DFT results

Mn₂PtNi₅ (P4/mmm) by rSCAN => net magnetization 1.4 μB per atom
WTiO4 (Cmmm), +3.6% shear strain between [100] and [001] by vdW-DF-C09 => calculated VBM–CBM gap 0.0 eV
PbCdS2 (Cm) by DFT-PBE => volume per atom 24 Å3/atom
Co₂CuSn (F4̄3m), at 1.5 GPa by DFT-PBEsol => unit cell dimension a 5.898 Å, density 9.716 g cm⁻³, average nearest-neighbour interatomic distance 2.554 Å, avg. NN distance at the Co site (8 neighbors) 2.554 Å
KSbSe₂ (P2/c), -4.5% (100) biaxial strain, out-of-plane dimension fixed by PET-MAD-S 1.6 (machine-learned potential) => total energy per atom referenced to zero strain 17.99 meV/atom, mean biaxial stress (tension positive) -2.135 GPa
Ti₃Ta₃Al₂C₄ (P3̄m1) by DFT-PBEsol => E_f -0.8 eV atom⁻¹
MoTeO4 (Cmmm) by DFT-PBEsol (remark: doubtful) => maximum spin magnetic moment on a single atom 1.646 Bohr magnetons
Hf₂ZrTiO₈ (Pm), under biaxial strain of +1.5% in the (001) plane by MACE-MPA-0 (machine-learned potential) => total energy per atom referenced to zero strain 2.432 meV/atom, mean biaxial stress (tension positive) 2.181 GPa